* Cs3K2Sr2Ta2O8F3 (space group C2/m): r²SCAN ρ<sub>calc</sub> 4.22 g/cm³, cohesive energy 5.35 eV atom⁻¹
* Ga<sub>8</sub>RhO<sub>12</sub>F<sub>3</sub> (space group P-3, #147): r2SCAN+rVV10 ρ<sub>calc</sub> 6.19 g/cm³, energy relative to the most stable decomposition products 41 meV atom⁻¹, cohesive energy 4.86 eV atom⁻¹
* ZnRuF<sub>7</sub> (space group Imma, #74): r²SCAN ρ<sub>calc</sub> 3.67 g/cm³, energy relative to the most stable decomposition products -13 meV atom⁻¹, cohesive energy 3.68 eV atom⁻¹
* KGaGe<sub>4</sub>Se<sub>10</sub> (space group I-4, #82): r2SCAN+rVV10 ρ<sub>calc</sub> 3.53 g/cm³, energy relative to the most stable decomposition products 62 meV atom⁻¹, cohesive energy 3.41 eV atom⁻¹
* silicon dichloride (space group Pnma, #62): r2SCAN+rVV10 ρ<sub>calc</sub> 2.02 g/cm³, energy relative to the most stable decomposition products 75 meV atom⁻¹, cohesive energy 3.66 eV atom⁻¹
* clinopyroxene CaZnGe<sub>2</sub>O<sub>6</sub>: r²SCAN ρ<sub>calc</sub> 4.82 g/cm³, energy relative to the most stable decomposition products 10 meV atom⁻¹, cohesive energy 4.99 eV atom⁻¹
* Hf<sub>2</sub>ZrCN<sub>2</sub> (space group C2/c, #15): r²SCAN ρ<sub>calc</sub> 11.19 g/cm³, energy relative to the most stable decomposition products 13 meV atom⁻¹, cohesive energy 7.62 eV atom⁻¹, D(E<sub>F</sub>) 0.24 per eV per atom
* Sr7Cu16ZnO24 (space group Pmm2): r2SCAN+U ρ<sub>calc</sub> 5.56 g/cm³